Fe3TeO8 (space group P2, #3) was studied in r2SCAN+U shifted to the HSE06 gap, where its theoretical onset above band gap equals 0.10 eV, its onset of direct absorption at 10 per μm equals 1.60 eV, its direct absorption at 589 nm equals 22 per μm and its efficiency of an ideal solar cell 0.5 μm thick by direct absorption equals 29.4 %.

La6SbAs2P3 (space group C2/m, #12) was studied in r2SCAN+rVV10, where its plasma frequency equals 0.67 eV, its rms Fermi velocity equals 3.54 ×10⁵ m/s, its resistivity times mean free path equals 411 ×10⁻¹⁶ Ω m², its lowest plasma frequency equals 0.61 eV, its highest plasma frequency equals 0.74 eV and its resistivity times mean free path along best axis equals 332 ×10⁻¹⁶ Ω m².

YMo16O44 (space group P1) was studied in r2SCAN+U, where its gap slope with pressure equals 21.7 meV/GPa, its theoretical gap slope with log volume equals -0.73 eV, its theoretical least direct gap slope with log volume equals -0.55 eV, its log moment slope with log volume equals 0.13 and its hydrostatic bulk modulus equals 33.8 GPa.

Within r2SCAN+U, Rb2CrCl2F4 (space group I4/mmm, #139) is found to have a nearest neighbours (Cr–F) of 1.81 Å, a nearest neighbours (Cr–Cl) of 2.33 Å and a nearest neighbours (Rb–F) of 3.20 Å.

Ca2Pd5Zn4 (space group Fmmm, #69) was studied in DFT (r2SCAN), where its elastic constant (C44) equals 23.6 GPa, its elastic constant (C55) equals 36.8 GPa and its elastic constant (C66) equals 31.8 GPa.

Within DFT (r2SCAN), NbCrGaC (space group P-6m2, #187) is found to have a nearest neighbours (Cr–C) of 1.99 Å, a nearest neighbours (Nb–C) of 2.21 Å, a nearest neighbours (Cr–Ga) of 2.71 Å and a nearest neighbours (Nb–Ga) of 2.83 Å.

IrAu3Zn4 (space group P4/mmm) was studied in DFT (r2SCAN), where its theoretical band gap equals 0.0 eV.

YPtAu (space group Cmcm) was studied in DFT (r2SCAN), where its interband ε2 (0.5 eV) equals 30, its interband ε2 (0.75 eV) equals 26, its interband ε2 (1 eV) equals 24, its interband ε2 (1.25 eV) equals 20, its interband ε2 (1.5 eV) equals 17 and its interband ε2 (2 eV) equals 13.